Compound & System & Theory & Remark & Result \\
\hline
In-Zn-O in the amorphous phase (In:Zn at. ratio 1:1) & O atom (bonded to 3 In and 1 Zn; 3.91 Å from the defect) at an O vacancy (charge +2; the missing O was bonded to 1 In and 3 Zn; nearest metals Zn at 2.3 Å, Zn at 2.3 Å, Zn at 2.5 Å, In at 2.5 Å and Zn at 3.0 Å) & DFT-r2SCAN & such values missed their lab check; a learned potential made the glass & quadrupole coupling C_Q of ¹⁷O 1.71 MHz; field-gradient asymmetry η 0.73 \\
non-crystalline InGaZnO$_4$ formed by cooling at 3 kelvin per picosecond & O atom (bonded to 1 In, 1 Ga and 2 Zn; 3.50 Å from the defect) at interstitial H (charge +1; as a hydroxyl; nearest metals Zn at 2.4 Å, Zn at 2.5 Å, In at 2.6 Å, Ga at 2.9 Å and In at 3.0 Å) & HSE06 on r2SCAN geometries & such values missed their lab check; a learned potential made the glass; includes a lasting rearrangement of the glass & quadrupole coupling C_Q of ¹⁷O 4.16 MHz \\
amorphous multicomponent oxide with In, Ga and Zn cations in a mole ratio of 4:2:3 & O atom (bonded to 1 In, 1 Ga and 1 Zn at 1.81 to 2.18 Å), defect-free, melt-quenched sample 2 & HSE06 on r2SCAN geometries & such values missed their lab check; a learned potential made the glass & quadrupole coupling C_Q of ¹⁷O 4.19 MHz \\
amorphous In-Ga-Zn oxide (In:Ga:Zn = 1:2:1) & O atom (bonded to 1 In and 2 Ga; 3.57 Å from the defect) at an O vacancy (charge 0; the missing O was bonded to 1 In and 2 Ga; nearest metals In at 1.6 Å, Ga at 1.7 Å, Ga at 2.9 Å, In at 3.1 Å and Zn at 3.4 Å) & LAK on r2SCAN geometries & such values missed their lab check; a learned potential made the glass; includes a lasting rearrangement of the glass & quadrupole coupling C_Q of ¹⁷O 3.33 MHz \\
amorphous multicomponent oxide with In, Ga and Zn cations in a mole ratio of 2:1:1 & O atom (bonded to 2 In and 1 Ga; 2.92 Å from the defect) at interstitial H (charge +1; as a hydroxyl; nearest metals In at 2.4 Å, In at 2.5 Å, Ga at 2.6 Å, In at 2.8 Å and In at 3.0 Å) & DFT-r2SCAN & such values missed their lab check; a learned potential made the glass & quadrupole coupling C_Q of ¹⁷O 3.83 MHz; field-gradient asymmetry η 0.86 \\
Ga-Zn-O in the amorphous phase (Ga:Zn at. ratio 5:1) & O atom (bonded to 3 Ga; 3.54 Å from the defect) at an O vacancy (charge 0; the missing O was bonded to 3 Ga; nearest metals Ga at 1.4 Å, Ga at 1.5 Å, Ga at 2.1 Å, Ga at 3.2 Å and Ga at 3.3 Å) & DFT-r2SCAN & such values missed their lab check; a learned potential made the glass & quadrupole coupling C_Q of ¹⁷O 4.40 MHz; field-gradient asymmetry η 0.64 \\
amorphous multicomponent oxide with In, Ga and Zn cations in a mole ratio of 3:2:1 & O atom (neighbours Ga at 1.83 Å (which has 4 O), Zn at 1.86 Å (4 O), In at 2.17 Å (6 O); 2.95 Å from the defect) at an O vacancy (charge 0; the missing O was bonded to 2 In and 1 Zn; nearest metals In at 1.6 Å, In at 2.3 Å, Ga at 2.8 Å, Zn at 2.9 Å and Ga at 3.4 Å) & LAK on r2SCAN geometries & such values missed their lab check; a learned potential made the glass & quadrupole coupling C_Q of ¹⁷O 4.50 MHz; field-gradient asymmetry η 0.10 \\
Ga-Zn-O in the amorphous phase (Ga:Zn at. ratio 1:1) & O atom (bonded to 3 Ga; 3.57 Å from the defect) at interstitial H (charge +1; as a hydroxyl; nearest metals Ga at 2.3 Å, Zn at 2.3 Å, Ga at 2.4 Å, Ga at 2.6 Å and Zn at 2.8 Å) & DFT-r2SCAN & such values missed their lab check; a learned potential made the glass & quadrupole coupling C_Q of ¹⁷O 6.03 MHz; field-gradient asymmetry η 0.39 \\
amorphous multicomponent oxide with In, Ga and Zn cations in a mole ratio of 5:1:6 & O atom (bonded to 2 In and 1 Ga; 3.17 Å from the defect) at an O vacancy holding two H (charge +2; as one H on metal and a hydroxyl; the missing O was bonded to 3 In; nearest metals In at 2.0 Å, In at 2.3 Å, In at 2.6 Å, In at 2.9 Å and In at 3.3 Å) & LAK on r2SCAN geometries & such values missed their lab check; a learned potential made the glass & quadrupole coupling C_Q of ¹⁷O 4.27 MHz \\
amorphous In-Zn oxide (In:Zn = 1:3) & O atom (bonded to 1 In and 3 Zn at 1.93 to 2.11 Å), defect-free, quenched sample 1 & LAK on r2SCAN geometries & such values missed their lab check; a learned potential made the glass & quadrupole coupling C_Q of ¹⁷O 4.32 MHz \\
amorphous In-Ga-Zn oxide (In:Ga:Zn = 1:3:6) & O atom (bonded to 1 Ga and 2 Zn; 2.62 Å from the defect) at an O vacancy holding one H (charge -1; as H on metal; the missing O was bonded to 1 Ga and 3 Zn; nearest metals Zn at 1.4 Å, Zn at 1.4 Å, Zn at 1.6 Å, Zn at 3.4 Å and Zn at 3.4 Å) & LAK on r2SCAN geometries & such values missed their lab check; a learned potential made the glass; metals trap two of the electrons, and in HSE06 such forms are almost never as stable as charge +1 & quadrupole coupling C_Q of ¹⁷O 4.48 MHz \\
amorphous In-Ga-Zn oxide (In:Ga:Zn = 5:1:3) & O atom (bonded to 2 In and 2 Zn; to 3 In and 2 Zn without the defect; 3.66 Å from the defect) at interstitial H (charge -1; as a hydroxyl; nearest metals Ga at 2.4 Å, Ga at 2.6 Å, Zn at 2.6 Å, In at 2.7 Å and In at 2.8 Å) & LAK on r2SCAN geometries & such values missed their lab check; a learned potential made the glass; it may ionize in a larger cell; metals trap two of the electrons, and in HSE06 such forms are almost never as stable as charge +1; includes a lasting rearrangement of the glass; the sign means little, as η is near 1 & quadrupole coupling C_Q of ¹⁷O 1.79 MHz \\